{"compound": "zinc-blende Si0.5Ge0.5", "space_group": "F-43m, cubic", "system": "Co substituting for Si, an ordered alloy, charge -1, spin 1, about Cs symmetry, nucleus: Ge with 3 Si at 2.39 to 2.41 Å and 1 Co at 2.41 Å, 2.41 Å from the atom with the most spin", "method": "HSE", "remark": "rough, as it's sensitive to the k-mesh; the isotropic part lacks core polarization", "⁷³Ge Fermi contact hyperfine interaction [MHz]": 20.9, "uniaxial part (A∥ − A_iso)/2 of the Ge-73 hyperfine tensor [MHz]": 6.12}
{"compound": "rutile germania", "space_group": "P42/mnm, tetragonal", "system": "complex formed by N substituting for O and As substituting for Ge, charge +1, spin 1/2, about Cs symmetry, nucleus: Ge with 5 O at 1.85 to 1.94 Å and 1 N at 1.93 Å, 1.93 Å from the atom with the most spin", "method": "DD-PBE0 on HSE06 geometries", "remark": "the isotropic part lacks core polarization", "⁷³Ge Fermi contact hyperfine interaction [MHz]": 16.9, "uniaxial part (A∥ − A_iso)/2 of the Ge-73 hyperfine tensor [MHz]": 0.48}
{"compound": "germanium", "system": "Cr at a substitutional site, at the measured lattice, charge -1, spin 3/2, about C3v symmetry, nucleus: Ge with 4 Ge at 2.45 to 2.46 Å, 3.97 Å from the atom with the most spin, mean of 6 alike", "method": "r2SCAN on HSE06 geometries", "remark": "may be spin-contaminated; sensitive to the k-mesh; the isotropic part lacks core polarization", "⁷³Ge Fermi contact hyperfine interaction [MHz]": -2.38, "uniaxial part (A∥ − A_iso)/2 of the Ge-73 hyperfine tensor [MHz]": 0.22}
{"compound": "alpha-aluminum oxide", "system": "complex formed by Ge substituting for Al and Ca substituting for Al, charge -1, spin 1/2, about C3 symmetry, nucleus: Ge with 6 O at 2.02 to 2.05 Å, part of the defect and with the most spin", "method": "PBEsol on HSE06 geometries", "remark": "this charge is never the stable one; the isotropic part lacks core polarization", "⁷³Ge Fermi contact hyperfine interaction [MHz]": -1449, "uniaxial part (A∥ − A_iso)/2 of the Ge-73 hyperfine tensor [MHz]": -1.50}